DD-PBE0 on HSE06 geometries predicts that the P-C pair (PSi–CSi) in low quartz (SiO2) (charge 0, spin 1/2, about C1 symmetry, nucleus: O with 2 Si at 1.60 Å, 2.89 Å from the atom with the most spin) (remark: this charge is never the stable one) has an isotropic ¹⁷O hyperfine coupling a of -19.8 MHz, an axial ¹⁷O hyperfine coupling b (A∥ = a + 2b) of -2.69 MHz, a quadrupole coupling eQVzz/h of ¹⁷O of -5.63 MHz and a net spin on the atom (in its Voronoi cell) of 0.026 electrons.
PBEsol on HSE06 geometries gives substitutional Ti on the Hf site (TiHf) in monoclinic HfO2 [P21/c] (charge -2, spin 1, about C1 symmetry, nucleus: O with 3 Hf at 2.09 to 2.21 Å and 1 Ti at 2.26 Å, 2.26 Å from the atom with the most spin) an isotropic ¹⁷O hyperfine coupling a of 1.59 MHz, an axial ¹⁷O hyperfine coupling b (A∥ = a + 2b) of -1.50 MHz, a quadrupole coupling eQVzz/h of ¹⁷O of 0.48 MHz and a net spin on the atom (in its Voronoi cell) of 0.040 electrons.